1. amorphous phase of InGaZnO$_{4}$ (3 K/ps quench), O atom (neighbours Ga at 1.85 Å (which has 5 O), Zn at 2.07 Å (5 O), In at 2.12 Å (6 O); H at 2.16 Å; 2.16 Å from the defect) at interstitial H (charge 0; as H on metal; nearest metals Zn at 1.8 Å, Ga at 2.2 Å, Zn at 2.4 Å, Zn at 2.6 Å and Ga at 2.7 Å): HSE06 on r2SCAN geometries (remark: a learned potential made the glass; this form is never the stable one in HSE06) local s spin magnetization inside the PAW sphere 0.005 electrons, p-orbital spin population in the atom's PAW sphere 0.134 electrons
2. amorphous indium gallium zinc oxide with an atomic ratio of In:Ga:Zn = 2:1:1, In atom (neighbours O at 2.06, 2.08, 2.15 and 2.15 Å; nearest metal Ga at 2.97 Å; 2.15 Å from the defect) at an O vacancy (charge +1; the missing O was bonded to 1 In, 2 Ga and 1 Zn; nearest metals Ga at 1.8 Å, Ga at 1.9 Å, In at 2.2 Å, Zn at 2.2 Å and In at 3.7 Å): DFT-r2SCAN (remark: a learned potential made the glass; this form is never the stable one in HSE06) local s spin magnetization inside the PAW sphere 0.023 electrons, p-orbital spin population in the atom's PAW sphere 0.019 electrons, d-orbital spin population in the atom's PAW sphere 0.009 electrons
3. a-Ga-Zn-O (cation ratio Ga:Zn = 1:1), Ga atom (neighbours O at 1.82, 1.83 and 1.85 Å; nearest metal Zn at 3.14 Å; 1.9 Å from the defect) at an O vacancy (charge +1; the missing O was bonded to 2 Ga and 1 Zn; nearest metals Ga at 1.8 Å, Ga at 1.9 Å, Zn at 2.6 Å, Ga at 3.5 Å and Ga at 3.8 Å): HSE06 on r2SCAN geometries (remark: a learned potential made the glass; this form is never the stable one in HSE06) local s spin magnetization inside the PAW sphere 0.036 electrons, p-orbital spin population in the atom's PAW sphere 0.062 electrons, d-orbital spin population in the atom's PAW sphere 0.012 electrons
4. amorphous indium gallium zinc oxide with an atomic ratio of In:Ga:Zn = 1:2:1, In atom (neighbours O at 2.07, 2.09, 2.11, 2.15 and 2.34 Å; nearest metal Ga at 3.10 Å; 6.45 Å from the defect) at an O vacancy holding one H (charge 0; as H on metal; the missing O was bonded to 1 In and 2 Ga; nearest metals Ga at 1.9 Å, Ga at 1.9 Å, Zn at 3.0 Å, Ga at 3.1 Å and Ga at 3.2 Å): DFT-r2SCAN (remark: a learned potential made the glass; this form is never the stable one in HSE06) local s spin magnetization inside the PAW sphere 0.007 electrons, p-orbital spin population in the atom's PAW sphere 0.007 electrons, d-orbital spin population in the atom's PAW sphere 0.007 electrons